AM05 predicts that ZrTi2Mo (space group P4/mmm) has a density of states within about 0.4 eV of the Fermi energy of 1.470 states/eV per atom.

PBEsol predicts that substitutional manganese on the tantalum site (Mn(Ta)) (site 2 of 2) in IrTa (space group No. 51) (substituted fraction x = 1/12) has a density of states within about 0.4 eV of the Fermi energy of 0.752 states/eV per atom, a spin polarization ratio near the Fermi energy of -3.62 %, a net μ_spin per cell of 1.443 Bohr magnetons and a largest on-site spin moment of 1.861 Bohr magnetons.

PET-OMat-S (machine-learned potential) gives Pd2Ni3PtSi4 (space group Amm2) a compression modulus of 184 GPa.

LDA gives Ni4Ti3 (space group No. 148) a density of states within about 0.4 eV of the Fermi energy of 0.917 states/eV per atom.